First-principles data

Co$_{2}$HfSi$_{2}$ [#139]; DFT (PBEsol); 300 K nanowire resistivity for a square cross section 8 nm on a side 15.7 μΩ cm
B$_{2}$C$_{4}$Li$_{3}$ [#187]; r2SCAN meta-GGA; volume per atom 7 Å³ per atom
Ga$_{3}$O$_{7}$P [#160]; r2SCAN meta-GGA; calculated bandgap energy 4.2 eV
NaBa2MnH6 [Fm-3m], no spin; r2SCAN meta-GGA; volume per atom 13 Å³ per atom